Simulation summary

With DFT-PBEsol, we obtain for KLaSn<sub>2</sub>O<sub>6</sub> in P4/mmm, no. 123 (uniaxially strained by +2% along [001]) a conduction-band effective mass of 0.20 mₑ.
With DFT-PBEsol, we obtain for NaLiAs<sub>2</sub>Se<sub>4</sub> in Cm, no. 8 (uniaxially strained by -1% along [010]) (remark: doubtful) a conduction-band effective mass of 0.12 mₑ.
With DFT-r2SCAN, we obtain for a sheet of Pb2SSe (remark: doubtful) a conduction-band effective mass of 0.16 mₑ.
With DFT (LDA), we obtain for KPbCl3 in Pm-3m a conduction-band effective mass of 0.25 mₑ.
Calculations on Sn4S7Se in P3m1 (+1.5% uniaxial strain along [0001]) with r2SCAN+D3(BJ) yield a conduction-band effective mass of 0.37 mₑ.
Calculations on BaLaAlO<sub>4</sub> in I4mm, no. 107 with DFT-r2SCAN yield a conduction-band effective mass of 0.64 mₑ.
Calculations on rubidium hexafluoronickelate(IV) in Fm-3m, no. 225 ((001) biaxial strain, ε = +3%) with DFT-PBEsol (remark: doubtful) yield a conduction-band effective mass of 3.57 mₑ.
With DFT-PBEsol, we obtain for K<sub>2</sub>BiCPO<sub>7</sub> in P2<sub>1</sub>/m, no. 11 (uniaxially strained by +3% along [100]) a conduction-band effective mass of 1.11 mₑ.
Calculations on pyrochlore yttrium zirconate ((001) biaxial strain, ε = -0.8%) with DFT-r2SCAN yield a conduction-band effective mass of 0.76 mₑ.
Calculations on GaAlSb<sub>2</sub> in Pm, no. 6 (uniaxially strained by +0.8% along [010]) with DFT-PBEsol yield a conduction-band effective mass of 0.03 mₑ.
Calculations on InBN<sub>2</sub> in P3m1, no. 156 with DFT-PBEsol yield a conduction-band effective mass of 0.18 mₑ.
With DFT-r2SCAN, we obtain for Zn2SnSiO6 in R3 (-1.2% biaxial strain in the (0001) plane) a conduction-band effective mass of 0.29 mₑ.
With revTPSS, we obtain for Al5PAs4 in R3m (-1% biaxial strain in the (0001) plane) a conduction-band effective mass of 0.31 mₑ.
Calculations on Cs4Cr2S5 in Cm with DFT-PBEsol (remark: doubtful) yield a conduction-band effective mass of 2.12 mₑ.
Calculations on beta-silicon nitride (uniaxially strained by -1% along [0001]) with GFN1-xTB (tight binding) yield a conduction-band effective mass of 1.23 mₑ. Experiment gives Si3N4 (amorphous) an electron mass of 0.5 m_e (film, approximate value).
Calculations on Ba<sub>2</sub>ZrSnO<sub>6</sub> in Fm-3m, no. 225 with WC yield a conduction-band effective mass of 0.44 mₑ.
Calculations on scandium aluminate in R32, no. 155 (at a pressure of 2 GPa) with DFT (LDA) yield a conduction-band effective mass of 1.77 mₑ.
Calculations on CsAgF<sub>2</sub> in R-3m, no. 166 with DFT (LDA) yield a conduction-band effective mass of 0.42 mₑ.
With DFT (LDA), we obtain for Ga<sub>3</sub>AlN<sub>4</sub> in Amm2, no. 38 a conduction-band effective mass of 0.21 mₑ.
With DFT (LDA), we obtain for InGaAlN3 in P3m1 (-1.5% biaxial strain in the (0001) plane) a conduction-band effective mass of 0.14 mₑ.
With DFT-PBEsol, we obtain for InAl<sub>2</sub>PAs<sub>2</sub> in I-4m2, no. 119 (at a pressure of 2 GPa) (remark: doubtful) a conduction-band effective mass of 0.33 mₑ.
Calculations on CsRbPtI<sub>6</sub> in F-43m, no. 216 with DFT-PBEsol yield a conduction-band effective mass of 0.31 mₑ.
With DFT-PBE, we obtain for Mg<sub>5</sub>ZnSe<sub>6</sub> in Cmmm, no. 65 (remark: doubtful) a conduction-band effective mass of 0.19 mₑ.
Calculations on SnGeSi<sub>14</sub> in P-42m, no. 111 with DFT-PBEsol (remark: doubtful: the gap is so narrow that the bands may be inverted) yield a conduction-band effective mass of 0.26 mₑ.